Calculated properties

Compound  Symmetry  System  Method  Remark  Result
perovskite SrHfO3 with 1 C for Hf in 8 formula units  -  stress-free, space group P1  HSE06 on r²SCAN+rVV10 geometries  not checked against measurements  computed band gap 5.93 eV
amorphous multicomponent oxide with In, Ga and Zn cations in a mole ratio of 1:1:2  -  Ga atom (bonded to 4 O; 3.33 Å from the defect) at interstitial H (charge -1; as H on metal; nearest metals Zn at 1.6 Å, Ga at 1.8 Å, Zn at 2.9 Å, Ga at 3.0 Å and Ga at 3.3 Å)  HSE06 on r²SCAN geometries  such values missed their lab check; a learned potential made the glass; usually not the lowest form at this charge; includes a lasting rearrangement of the glass  quadrupole coupling C_Q of ⁷¹Ga -25.1 MHz
aqueous conversion of [WO3(C2H4NO2)(C2H5NO2)]⁻ (distorted octahedral, singlet, ligand bound by 1 amine N and 2 carboxyl O, protonated at amine N) to [WO2(C2H4NO2)2(OH)]⁻ (octahedral, singlet, ligand bound by 2 amine N and 1 carboxyl O)  -  balanced by liquid water; ligand, in any protonation state: glycinate  LC-ωPBE-D3(BJ)/SMD//B3LYP-D4 with no outer waters  not checked against measurements  standard Gibbs energy change at 25 °C 12.0 kJ/mol
elementary step HCOOH* → HCO* + OH* over Ir(111) in the presence of 7.8 preadsorbed CO species per nm²  -  A = 1.03 nm²  harmonic transition-state theory on RPBE//rev-vdW-DF2  the layer rearranges into a higher form than its reference, and a lower one may exist  log10 of the backward rate constant in s⁻¹ (300 °C, per site at unit coverages) 9.7
hydroxylated α-cristobalite SiO₂(101) (single silanols, 4.9 OH/nm²)  -  surface O atom (bonded to Si, and to P of the adsorbate; 0.1 Å above the adsorbate-free surface's top heavy atom) beside the adsorbed product of the step O-H* + PO(OMe)3 → O-PO(OMe)2* + MeOH, coverage 0.61 × 10¹⁴ cm⁻²  PBEsol ΔSCF on r²SCAN+rVV10 geometries  its lab check passed, but had no case like this; the product may have lower forms  core-level O 1s binding energy (from the vacuum level of the adsorbate-free surface, calibrated to one measured line) 538.91 eV; core-level O 1s binding-energy shift (relative to the substrate's own line) 0.97 eV
wurtzite BeO  P6₃mc, hexagonal  interstitial potassium  HSE06  this charge state isn't settled  distance from the K atom to its nearest neighbour, O (charge -1) 2.10 Å
pristine Ag(111)  -  ordered monolayer of the sulfonic acid C18H38O3S (R-SO3H → RSO3* + ½ H2, R = octadecyl), 3.47 molecules/nm², 1 per cell  rev-vdW-DF2  not checked against measurements  reaction energy per molecule (from the uncoated surface and the gas, negative if favourable) -2.22 eV; reaction energy per area (from the uncoated surface and the gas, negative if favourable) -7.7 eV/nm²; work function of the uncoated surface 4.81 eV
a-InGaZnO₄  -  reaction In-O + NH3 → In-NH2 + H-O of one molecule with one In-O bond, single representative site, r(In–O) = 2.19 Å, 6 O on the attacked In, 4 In on the leaving O, angles to the bond 108°/112°/139°  r²SCAN on r²SCAN+rVV10 geometries  not checked against measurements; a learned potential made the glass; the search is unsure in glasses with a metal  energy of the molecule beside the bond before it reacts (relative to the free gas and the empty glass) 1.44 eV
single V atom adsorbed on Pt(100)  -  -  PBEsol  the same calculation in r2SCAN+rVV10 missed its lab check on metal adatoms; functionals disagree on its spin  adsorption energy from the free atom (negative if bound) -6.977 eV
a-Si₂N₂O (1.7 NH₂ nm⁻², 3.4 OH nm⁻², 3.4 NH nm⁻²)  -  etch step (*NH)2(*O)SiF + HF(g) + NH3(g) → (*NH)2SiF2 + *OH + NH3(g) (HF breaking the Si-O back bond, with NH3 as the proton's relay), Si site with initial bond lengths Si–F 1.59 Å, Si–O 1.64 Å, Si–N 1.69 and 1.71 Å, 1.64 Å bond cleaved, 1.18 nm² cell  HSE06-D3(BJ)//r²SCAN+rVV10  r2SCAN+rVV10 missed its lab check on barriers; a proton is already shared or passed in the adsorbed state; its edge-sharing tetrahedra may be unusually reactive; one patch of a glass that a learned potential made; one site of one small amorphous model; the surface is metastable, as it has a lower form  activation barrier (from the adsorbed state) 1.29 eV
amorphous In-Zn oxide (In:Zn = 1:1)  -  O atom (of a hydroxyl; neighbours Zn at 1.90 Å (which has 4 O), Zn at 2.03 Å (4 O), In at 2.35 Å (5 O); H at 1.002 Å; 1.0 Å from the defect) at interstitial H (charge +1; as a hydroxyl; nearest metals Zn at 2.5 Å, Zn at 2.5 Å, In at 2.7 Å, In at 3.0 Å and In at 3.0 Å), 1 eV broadening, energy scale calibrated to ZnO's measured peak  LAK with a full core hole on r²SCAN geometries  not checked against measurements; a learned potential made the glass  peak cross-section of the O K-edge absorption (1st of 2 peaks) 0.77 Mb; peak cross-section of the O K-edge absorption (2nd of 2 peaks) 1.72 Mb
Mo  Im-3m  cleavage through a sheet of Cd on Mo sites in the (100) plane, 2.52 Cd per nm² or 1 per 4 primitive cells of the plane, neutral cell, cut between atomic planes 1.58 Å apart  PBEsol on rescaled r²SCAN geometries  not checked against measurements; may be of another magnetic state  relaxed work of separation (both faces together) 5.81 J/m²